Crystal; Symmetry; Functional; Computed band gap [eV]; experiment
hexagonal calcium titanium oxide CaTiO3; P63/mmc, #194; r²SCAN; 2.10; CaTiO3 (orthorhombic, Pnma): band gap = 3.6 eV
hexagonal Al3BC; P63/mmc, #194; HSE06; 0.99; -
trigonal lithium thallium tin fluoride LiTlSnF6; P312, #149; HSE06; 5.31; -
KIn3S4; Cm; HSE06; 2.39; -
tetragonal rubidium lithium lutetium antimonide Rb2LiLuSb2; P-4m2, #115; HSE06; 2.09; -
orthorhombic rubidium strontium bromide RbSrBr3; Cmcm, #63; HSE06; 5.68; -
NaAlGeSe4; I-4; r2SCAN+rVV10; 2.29; -
triclinic Be3H4ClF; P1, #1; DD-r2SCANH; 9.22; -